Simulation summary

According to optB86b-vdW on r²SCAN geometries, dissolved Au in WC (P-6m2) (rich limits set by the pure elements or spontaneous vacancies, ignoring other compounds) (remark: the same calculation in r2SCAN missed its lab check) has an equilibrium activation energy for diffusion by the W vacancy mechanism, relative to its most stable site (W-rich limit) of 9.50 eV and a C-rich equilibrium activation enthalpy of diffusion via V_W, with its most stable site as the zero of energy of 9.01 eV.

According to r2SCAN, Sb in solid solution in W2C (P-31m) (chemical-potential range limited by precipitation of the pure elements or by vacancies forming spontaneously, without other compounds as competing phases) (remark: this method missed its lab check; this route is in doubt) has an equilibrium activation energy for diffusion by the W vacancy mechanism, relative to its most stable site (W-rich limit) of 3.27 eV and a C-rich equilibrium activation enthalpy of diffusion via V_W, with its most stable site as the zero of energy of 3.23 eV.